Simulation summary

Fe3CoB2 in Fmm2, +2.4% axial strain in the [010] direction by DFT-r2SCAN -> density of states within about 0.2 eV of the Fermi level 0.516 states/eV per atom, spin polarisation near the Fermi level -58.56 %, largest spin moment on one atom 2.568 μB